Formula & Symmetry & System & Method & Remark & Result & observed \\
\hline
Sn2S3Se & P21/m & - & HSE06 hybrid DFT & - & computed band-gap energy 1.55 eV & - \\
MoNi & - & (001) surface slab, film thickness ca. 11 Å, Miller indices {001} in the underlying tetragonal lattice, W substitution at the outermost Mo positions & r2SCAN meta-GGA & doubtful & WF 4.32 eV & - \\
Ge2BiSbS5 & Cm & - & DFT-LDA & - & average electron effective mass 0.20 mₑ & - \\
(010) SnGe surface & Imm2 & H-terminated 6.6 Å slab & DFT (PBE) & - & conduction band minimum below the vacuum level 3.83 eV & - \\
(001) γ-aluminum hydride surface & - & 8.6 Å thick film & DFT (PBE) & doubtful: it includes the strain energy of another functional's geometry & specific surface energy 0.82 J m-2 & - \\
1T'-molybdenum ditelluride & - & atomically thin sheet, 2-layer & DFT-LDA & - & N(E) within ~0.2 eV of EF 0.308 states/eV per atom & - \\
GeSnSTe & Amm2 & atomically thin sheet, 2-layer & r2SCAN+rVV10 & - & computed min. direct gap 0.354 eV & - \\
(010) HfFeSi surface & Pnma & 5.9 Å thick film & r2SCAN meta-GGA & doubtful & WF 4.49 eV & - \\
rock-salt PbSe & Fm-3m & - & PBE+SOC & doubtful: the gap is so narrow that the bands may be crossed or inverted & computed min. direct gap 0.091 eV & smallest direct gap = 0.29 eV (rocksalt, 300 K) \\
HfZrBr8 & P2 & - & PET-MAD-S 1.6+D3(BJ) (machine-learned potential) & - & mean atomic volume 32.1 Å3/atom & - \\
NiTiCl6 & R3 & - & DFT-LDA & - & mean atomic volume 20.0 Å3/atom & - \\
W5Mo & Cmmm & (010) surface, 6.8 Å film & SevenNet-0 (machine-learned potential) & - & specific surface energy 3.90 J m-2 & - \\
titanium dioxide(B) & C2/m & (100) facet, 17.3 Å thick film & r2SCAN meta-GGA & - & ionization energy 7.78 eV & TiO2 (anatase, I41/amd): ionisation energy = 7.3 eV (valence band maximum relative to vacuum) \\
PtNiCuAl3 & P4mm & (110) surface, 8.4 Å film & DFT (PBEsol) & - & WF 4.73 eV & - \\
HfTaSSe3 & Cm & atomically thin sheet, 1L & vdW-DF & - & N(E) within ~0.2 eV of EF 0.355 states/eV per atom & - \\
ZrTi3Si8 & C222 & - & DFT-LDA & - & N(E) within ~0.4 eV of EF 0.337 states/eV per atom & - \\